Calculated properties

Compound & Space group & Theory & Shear modulus G [GPa] & Young modulus [GPa] \\
\hline
Na4SiSe4 & I-42m & r²SCAN & 7 & 20 \\
LaScTa2N5 & Cmcm & GGA-PBE & 131.6 & 328 \\
Li2ZrP2 & P-3m1 & r²SCAN & 53.8 & 128 \\
PdPtCuZn & I4/mmm & r²SCAN+rVV10 & 65.2 & 176 \\